Simulation summary

4H-SiC, pair made of a C vacancy and a N-on-C substitution, 4H polytype, charge 0, spin 1/2, on the hexagonal site of C and the quasi-cubic site of C, about Cs symmetry, nucleus: Si with 2 C at 2.01 Å and 3 Si at 2.37 to 2.63 Å, 2.63 Å from the atom with the most spin; DFT-HSE06 (remark: the isotropic part lacks core polarization); A_iso(²⁹Si): 86.9 MHz; b(²⁹Si) (A∥ = a + 2b): -8.35 MHz
diamond cubic Si (Fd-3m), Au on Si's site next to interstitial H, charge -1, spin 1/2, about C1 symmetry, nucleus: Si with 4 Si at 2.36 to 2.37 Å, 7.72 Å from the atom with the most spin; r2SCAN on HSE06 geometries (remark: the isotropic part lacks core polarization); A_iso(²⁹Si): -28.5 MHz; b(²⁹Si) (A∥ = a + 2b): -4.16 MHz